Calculations on CoTa2 (I4/mcm) with vdW-DF-cx (remark: doubtful: the average over energy may be far from the value at the Fermi level itself, and can even change the other way) yield an average DOS within approximately ±0.2 eV of the Fermi level of 0.851 states/eV per atom.

With PBEsol, we obtain for Ag5Sr (F-43m) (under 1.5 GPa pressure) an average DOS within approximately ±0.2 eV of the Fermi level of 0.509 states/eV per atom.

With HSE06, we obtain for Ga2LaPt2Sr (P-3m1) an average DOS within approximately ±0.2 eV of the Fermi level of 0.483 states/eV per atom.

Calculations on L12 Co3V with EV93 yield an average DOS within approximately ±0.2 eV of the Fermi level of 0.810 states/eV per atom and a Fermi-surface average of v_F of 2.781 10⁵ m/s.

With LDA, we obtain for AgCu5 (P4/mmm) (+1.5% uniaxial strain along [110], other dimensions held) an average DOS within approximately ±0.2 eV of the Fermi level of 0.292 states/eV per atom, a strain-induced change in total energy of 1.786 meV per atom and a uniaxial stress (+ tensile, − compressive) of 3.442 GPa.

Calculations on Mn2RuSi (Pmmm) with PBEsol+SOC (remark: doubtful) yield an average DOS within approximately ±0.2 eV of the Fermi level of 0.601 states/eV per atom, a largest atomic spin magnetic moment of 2.724 Bohr magnetons and a magnitude of the largest atomic orbital magnetic moment of 0.014 Bohr magnetons.

With optB88-vdW, we obtain for MgSn2Y (P4/mmm) (+0.75% [001]/[110] shear strain) an average DOS within approximately ±0.2 eV of the Fermi level of 0.468 states/eV per atom, a Fermi-surface average of v_F of 7.261 10⁵ m/s, a strain-induced change in total energy of 0.090 meV per atom and a τ of 0.143 GPa.

Calculations on In2Ga2N3Sb (R3m) (at 4 GPa) with r2SCAN+SOC yield an average DOS within approximately ±0.2 eV of the Fermi level of 0.110 states/eV per atom.